Computed values

## Ni solute atom at the [001] symmetric tilt Σ5 (310) grain boundary in face-centred cubic Al, solute on the Al site 1.3 Å away from the interface plane, boundary area of 1.01 nm² per solute atom
r²SCAN results
remark: this method missed its lab check; may depend on the cell's size
segregation energy from a substitutional site in bulk Al (negative if bound): -0.39 eV